Calculations on the 24 Zn atoms in InGaZnO$_4$ in the amorphous phase (pristine structure from quench run 3) with LAK on r2SCAN geometries (remark: such values missed their lab check; a learned potential made the glass) yield a mean absolute ⁶⁷Zn quadrupolar coupling constant C_Q over all sites of 22.4 MHz, a site-averaged magnitude of the ⁶⁷Zn NMR quadrupolar coupling C_Q (14 sites with 4 O in the first coordination shell) of 20.0 MHz and a site-averaged magnitude of the ⁶⁷Zn NMR quadrupolar coupling C_Q (9 sites with 5 O in the first coordination shell) of 22.6 MHz.
With transition-state theory on rev-vdW-DF2//r2SCAN+rVV10, we obtain for H2 adsorbed on a full inhibitor layer of butanethiol (bound by BuSH + OH* → C4H9S* + H2O; 2.7 per nm²) on amorphous TiO2 with 4.1 OH per nm² (1.46 nm² cell, gas at 10 Pa) (remark: r2SCAN+rVV10 missed its lab check on layers' densities and losses; one patch of a glass that a learned potential made) a common logarithm of the fraction of sites occupied by the intact molecule at equilibrium at 250 °C, disregarding reactions of -7.4.
Calculations on the gas-phase reaction Al(N(CH3)2)2(EtCp) → Al(cyclo[C(CHCH3)CHCHCHCH])(N(CH3)2) + HN(CH3)2 with optB88-vdW//PBE0-D3(BJ) (remark: not checked against measurements) yield a reaction enthalpy at 298 K of 213.5 kJ mol⁻¹.
With DFT-r2SCAN, we obtain for C49 HfSi2(001) with a flat, clean surface (smallest surface unit cell) (remark: not checked against measurements) a fraction of electron reflection that is interband of 0.23.
Calculations on the gas-phase reaction Ba(triaz)2 → Ba(triaz) + triaz (triaz: 1,3-diisopropyltriazenido) with a collision-limit estimate on ωB97M-V//PBE0-D3(BJ) (remark: not checked against measurements) yield a log10 of an upper bound on the high-pressure rate constant in s⁻¹ at 200 °C of -22.8, a log10 of an upper bound on the high-pressure rate constant in s⁻¹ at 300 °C of -15.0 and a log10 of an upper bound on the high-pressure rate constant in s⁻¹ at 400 °C of -9.5.
Calculations on one CH4 molecule in Si$_{46}$N$_{32}$C$_{26}$H$_{28}$ model of a-SiCN:H at 21 at% H (in the transition state at the diffusion bottleneck of one model cell, within a ring of 8 silicon, 4 carbon and 4 nitrogen atoms, centred 1.51 Å from the nearest atom of the undistorted glass, with a closest contact of 1.81 Å between H and H) with r2SCAN+rVV10 (remark: the glass is a bond-switching model; for the intact gas, which may also react with the glass) yield a harmonic vibrational frequency of the guest's 13th highest mode with the glass atoms frozen of 270 cm^-1 and a harmonic vibrational frequency of the guest's 14th highest mode with the glass atoms frozen of 180 cm^-1.
With r2SCAN+rVV10//rev-vdW-DF2, we obtain for the MoCl$_3$/Mo(110) adsorption system (remark: the same calculation in rev-vdW-DF2 missed its lab check on binding energies; some starts fell apart, so it may be short-lived) a Gibbs free energy change on adsorption (harmonic) at 200 °C and 10 Pa of -3.43 eV, a Gibbs free energy change on adsorption (harmonic) at 300 °C and 10 Pa of -3.14 eV and a Gibbs free energy change on adsorption (harmonic) at 400 °C and 10 Pa of -2.86 eV.
Calculations on a surface O atom (bonded to Si, and to Hf of the adsorbate; 0.3 Å below the adsorbate-free surface's top heavy atom) beside the adsorbed product of the step O-Hf(NEtMe)3* + H2Se → O-Hf(NEtMe)2(SeH)* + HNEtMe (earlier: Hf(NEtMe)4 binds at O-H and loses NEtMe as HNEtMe) on α-cristobalite SiO$_2$(101) with 4.9 Q³ silanols/nm² (coverage = 0.61/nm2) with r2SCAN+rVV10 (remark: the product may have lower forms) yield an O–Si bond length of 1.60 angstrom and a d(O–Hf_ads) of 1.98 angstrom.